{"compound": "garnet-type Fe2Ca3Ge3O12", "method": "r2SCAN+U", "B0 [GPa]": 141}
{"compound": "barium copper phosphide (BaCu2P4)", "space_group": "I4/mmm, #139", "method": "DFT (PBE)", "B0 [GPa]": 78}
{"compound": "EuRhH3", "space_group": "Pm-3m", "method": "DFT (r2SCAN)", "B0 [GPa]": 112}
{"compound": "La2CN3Cl", "space_group": "Cmmm, #65", "method": "DFT (r2SCAN)", "B0 [GPa]": 78}
{"compound": "RbNaPb2S3", "space_group": "Cc", "method": "r2SCAN+rVV10", "B0 [GPa]": 15}
{"compound": "nickel zinc phosphide (Ni4ZnP3)", "space_group": "Pm, #6", "method": "DFT (r2SCAN)", "B0 [GPa]": 153}
{"compound": "Bi2Tl3O4Cl3", "space_group": "P4/mmm, #123", "method": "r2SCAN+rVV10", "B0 [GPa]": 55}
{"compound": "thulium osmium boride (TmOs3B2)", "space_group": "P6/mmm, #191", "method": "DFT (PBE)", "B0 [GPa]": 262}
{"compound": "VO(OH)", "space_group": "Pca21", "method": "r2SCAN+rVV10", "B0 [GPa]": 168}
{"compound": "nickel cadmium nitride (Ni3CdN)", "space_group": "Pm-3m, #221", "method": "DFT (r2SCAN)", "B0 [GPa]": 203}
{"compound": "hafnium ruthenium silicide (HfRuSi)", "space_group": "P-62m, #189", "method": "DFT (PBE)", "B0 [GPa]": 200}
{"compound": "potassium manganese phosphide (KMn2P2)", "space_group": "I4/mmm, #139", "method": "DFT (r2SCAN)", "B0 [GPa]": 31}
{"compound": "HfSc2O4S", "space_group": "P63/mmc, #194", "method": "DFT (PBE)", "B0 [GPa]": 164}
{"compound": "FeNi3B2", "space_group": "Fmm2", "method": "DFT (r2SCAN)", "B0 [GPa]": 257}
{"compound": "platinum hafnium germanide (Pt2HfGe)", "space_group": "P63/mmc, #194", "method": "DFT (r2SCAN)", "B0 [GPa]": 196}
{"compound": "sodium lithium antimonide (Na2LiSb)", "space_group": "P4/nmm, #129", "method": "r2SCAN+rVV10", "B0 [GPa]": 27}
{"compound": "Rb2NaMn3F12", "space_group": "P-1", "method": "r2SCAN+U", "B0 [GPa]": 35}
{"compound": "magnesium vanadium nitride (Mg2VN3)", "space_group": "Cmc21, #36", "method": "DFT (r2SCAN)", "B0 [GPa]": 136}
{"compound": "V5C2N3", "space_group": "I4/mmm", "system": "no spin", "method": "DFT (r2SCAN)", "B0 [GPa]": 321}
{"compound": "lanthanum iridium silicide (La3Ir5Si)", "space_group": "P-3m1, #164", "method": "DFT (PBE)", "B0 [GPa]": 160}
{"compound": "vanadium tungsten rhenium boride (V2WReB4)", "space_group": "Imm2, #44", "method": "DFT (PBE)", "B0 [GPa]": 316}
{"compound": "ScPdSi", "space_group": "Pnma", "method": "DFT (r2SCAN)", "B0 [GPa]": 135}
{"compound": "K5Au4Se8Cl", "space_group": "P4/m", "method": "DFT (r2SCAN)", "B0 [GPa]": 22}
{"compound": "cubic CaSiO3 perovskite", "space_group": "Pm-3m, #221", "method": "DFT (PBE)", "B0 [GPa]": 216, "measured": "bulk modulus 232 GPa (perovskite, X-ray diffraction compression)"}